1. HCHO(ads) → HCO(ads) + H(ads) on the Ru(10-11) surface: harmonic transition-state theory on optB88-vdW//rev-vdW-DF2 (remark: the same calculation in rev-vdW-DF2 missed its lab check on barriers) base-10 logarithm of the forward reaction rate constant in s⁻¹ at 200 °C 12.3, base-10 logarithm of the forward reaction rate constant in s⁻¹ at 300 °C 12.4, base-10 logarithm of the forward reaction rate constant in s⁻¹ at 400 °C 12.6, log10 kb (s⁻¹ per site, unit coverages) at 300 °C 7.5, reactive sticking coefficient at 300 °C (log10) 0.0
2. hydrogen loss from EtCp on Ni(111) (EtCp_ad → cyclo[C(CHCH3)CHCHCHCH]_ad + H_ad): harmonic transition-state theory on optB88-vdW//rev-vdW-DF2 (remark: the same calculation in rev-vdW-DF2 missed its lab check on barriers) base-10 logarithm of the forward reaction rate constant in s⁻¹ at 200 °C 9.5, base-10 logarithm of the forward reaction rate constant in s⁻¹ at 300 °C 10.1, base-10 logarithm of the forward reaction rate constant in s⁻¹ at 400 °C 10.5, log10 kb (s⁻¹ per site, unit coverages) at 300 °C 7.2